DFT results

SCAN gives fcc Sb (Fm-3m) (remark: doubtful) an average Fermi velocity of 14.43 10⁵ m/s.
LDA predicts that AlYAs2 (P4/mmm) has an average Fermi velocity of 6.038 10⁵ m/s, a Voigt–Reuss–Hill shear modulus of 42.06 GPa, a Young's modulus (Voigt–Reuss–Hill average) of 107.7 GPa, a c11 of 152.3 GPa, a c12 of 67.30 GPa and a c13 of 32.23 GPa.